Within rev-vdW-DF2, the reaction CH3OH* → CH3* + OH* on Ru(10-15) precovered with 1.8 PhEt per nm² (1.69 nm² cell, PhEt: ethylbenzene) (remark: this method missed its lab check on clean surfaces' barriers; the clean surface was searched harder than the layer; only an estimate, as no saddle converged; the clean surface's cell may differ in width) is found to have a coverage-induced shift of the transition-state energy from its clean-surface value, both relative to the gas phase of 0.71 eV.
the reaction MoHCp(CO)3* + O* → MoHCp(CO)2* + CO2* on Mo(110) precovered with 11.4 O per nm² (1.75 nm² surface supercell) was studied in optB88-vdW//rev-vdW-DF2 (remark: the same calculation in rev-vdW-DF2 missed its lab check on clean surfaces' barriers; the layer has a lower arrangement that the search missed; the barrier may be far too high, as the path may not begin at the reactant's lowest pose; the layer rearranges into a higher form than its reference, and a lower one may exist; the clean surface's cell may differ in width; the clean surface's value is doubtful), where its coverage-induced shift of the transition-state energy from its clean-surface value, both relative to the gas phase equals 4.18 eV.